Computed values

Calculations on TaNb10 in No. 12 with HSE12s yield a mean density of states in a window of roughly ±0.4 eV centred on EF of 1.227 states/eV per atom.
Calculations on SrMgPt2Zn in I-4m2 with r2SCAN+SOC yield a mean density of states in a window of roughly ±0.4 eV centred on EF of 0.341 states/eV per atom.
With r²SCAN, we obtain for nickel at the cobalt position (next to 2 Ge and 2 P) in Ca2Co4Ge3P in No. 99 (doped with 12.5% nickel) a mean density of states in a window of roughly ±0.4 eV centred on EF of 0.463 states/eV per atom, a spin polarization around the Fermi energy of 7.56 %, a cell spin magnetic moment of 2.362 μB and a highest spin moment of any atom of 0.896 μB.
Calculations on Ca2Ag3AlSn4 in No. 21 with TM yield a mean density of states in a window of roughly ±0.4 eV centred on EF of 0.227 states/eV per atom.
Calculations on a neutral strontium vacancy in SrCo2Ga3 in No. 63 (24-atom simulation cell) with optB88-vdW yield a mean density of states in a window of roughly ±0.4 eV centred on EF of 0.707 states/eV per atom.
With r²SCAN, we obtain for chlorine at the nitrogen position (site 1 of 2) in Ti4AuN3 in No. 194 (doped with 4.17% chlorine) a mean density of states in a window of roughly ±0.4 eV centred on EF of 0.455 states/eV per atom.
Calculations on iron at the niobium position in D022 NbAl3 in No. 139 (site fraction 1/9) with r²SCAN yield a mean density of states in a window of roughly ±0.4 eV centred on EF of 0.149 states/eV per atom, a spin polarization around the Fermi energy of 17.23 %, a cell spin magnetic moment of 2.443 μB and a highest spin moment of any atom of 2.477 μB.
Calculations on tungsten at the tantalum position (site 1 of 4) in Ta5Mo3 in No. 107 (site fraction 1/20) with r²SCAN yield a mean density of states in a window of roughly ±0.4 eV centred on EF of 0.812 states/eV per atom.